{"formula": "BaSrAuP", "sg": "F-43m", "xc": "r2SCAN+rVV10", "net magnetic moment μ [Bohr magnetons per atom]": 0.0}
{"formula": "TiV2C3", "sg": "Immm", "case": "spin-orbit: if heavy", "xc": "anisotropic Eliashberg theory in r2SCAN", "Tc (anisotropic Eliashberg, r2SCAN, any SOC correction included) [K]": 10.1}
{"formula": "Sc4MgB4N3", "sg": "P-3m1", "xc": "r²SCAN", "formation enthalpy [eV/atom]": -1.3}
{"formula": "Ca3La7Ce3N13", "sg": "Cm", "xc": "r²SCAN", "net magnetic moment μ [Bohr magnetons per atom]": 0.0}
{"formula": "AgGaAl2Sb2Te2", "sg": "P-4m2", "xc": "HSE06", "calculated E_gap [eV]": 1.2}
{"formula": "half-Heusler ScPtSb", "sg": "F-43m", "xc": "strained cells' levels (r2SCAN, without spin-orbit coupling)", "deformation potential constant for holes [eV]": 1.9}
{"formula": "HgTe", "sg": "P-3m1", "xc": "r2SCAN+rVV10", "net magnetic moment μ [Bohr magnetons per atom]": 0.0}
{"formula": "ScWO4", "sg": "Cmmm", "xc": "r2SCAN+U", "largest atomic magnetic moment [Bohr magnetons]": 0.45, "net magnetization [T]": 0.00, "energy of the lowest non-ferromagnetic order relative to the ferromagnetic state [meV per magnetic atom]": -2}
{"formula": "Ag2AsS3", "sg": "Cm", "xc": "TASK", "calculated E_gap [eV]": 1.4}
{"formula": "CaCu2O3", "sg": "Cmmm", "case": "element: Ca", "xc": "harmonic phonons (r2SCAN+U, with PBEsol+U's Born charges)", "lowest optical phonon frequency at Γ from r2SCAN+U (negative if imaginary) [1/cm]": 69, "r2SCAN+U wavenumber of the highest optical mode at Γ excluding the non-analytical term [1/cm]": 637, "minimum phonon frequency over cell-doubling q-points calculated with r2SCAN+U (negative values indicate imaginary modes) [1/cm]": -24, "frequency of the most unstable phonon mode from r²SCAN+U (negative, or 0 if all modes are stable) [1/cm]": -24, "highest r2SCAN+U phonon frequency [1/cm]": 686}
{"formula": "NdN", "sg": "P63mc", "xc": "r²SCAN", "remark": "without LO-TO splitting", "highest-frequency Γ mode without LO–TO splitting [1/cm]": 409}
{"formula": "Cu5Co3GaAlO10", "sg": "R3m", "xc": "r2SCAN+U", "net magnetic moment μ [Bohr magnetons per atom]": 0.0}
{"formula": "NaBiTe2", "sg": "Fd-3m", "case": "temperature: 600, bands: hse06, carriers: holes, doping: 19", "xc": "strained cells' levels (r2SCAN, without spin-orbit coupling)", "deformation potential constant for holes [eV]": 0.8}
{"formula": "CaPbSe2", "sg": "P4/mmm", "xc": "strained cells' levels (r2SCAN, without spin-orbit coupling)", "deformation potential constant for holes [eV]": 2.1}
{"formula": "InSn2Cl5", "sg": "I4/mcm", "xc": "r2SCAN+rVV10", "K0 [GPa]": 19}
{"formula": "(0001) LiGaN surface", "sg": "P-3m1", "xc": "r²SCAN", "ionization potential (IP) [eV]": 2.8}
{"formula": "NbRhGe", "sg": "F-43m", "xc": "HSE06 with spin-orbit coupling where it matters, over all directions", "average electron effective mass [mₑ]": 0.25}
{"formula": "MoRe4N3", "sg": "P-6m2", "xc": "r²SCAN", "volume per atom [Å^3/atom]": 11}
{"formula": "CsHgF4", "sg": "C2/c", "case": "(111) surface", "xc": "r2SCAN+rVV10", "ionization potential (IP) [eV]": 7.4}
{"formula": "protactinium nitride", "sg": "Fm-3m", "xc": "r²SCAN", "net magnetic moment μ [Bohr magnetons per atom]": 0.0}
{"formula": "KDyF4", "sg": "P4/mmm", "xc": "Boltzmann equation in r2SCAN", "ratio of coherence conductivity κc to total lattice thermal conductivity κL at 300 K (BTE with the r2SCAN functional) [%]": 5.00, "ratio of maximum to minimum directional lattice thermal conductivity at 300 K from the Boltzmann transport equation with the r2SCAN functional": 2.22, "smallest principal value of the lattice thermal conductivity tensor at 300 K from the Boltzmann transport equation with r²SCAN [W/mK]": 2.92, "r2SCAN average phonon linewidth-to-frequency ratio at 300 K [%]": 3.8, "orientationally averaged κ_lat at 300 K from r2SCAN [W/mK]": 5.3}
{"formula": "MgPd2Sn", "sg": "Fm-3m", "xc": "r2SCAN, from the optical spectrum", "Drude plasma frequency [eV]": 7.56}
{"formula": "BaSm2PdO5", "sg": "P4/mbm", "xc": "HSE06", "remark": "4f levels left out", "calculated direct gap Eg^dir [eV]": 4.13}
{"formula": "Y2Pt2O7", "sg": "Fd-3m", "xc": "r2SCAN, at 300 K with vibrations", "r2SCAN volume at 300 K including vibrational effects [Å^3/atom]": 12.12}